C2* on CO-precovered Ru(0001), 7.9 CO nm⁻², slab area 1.02 × 10⁻¹⁴ cm² per cell by r²SCAN+rVV10//rev-vdW-DF2 (remark: the same calculation in rev-vdW-DF2 missed its lab check on clean surfaces) -> E_f (vs. CH4(g), H2(g)) 3.73 eV, ΔE_ads relative to the clean surface (positive = weaker adsorption) 0.60 eV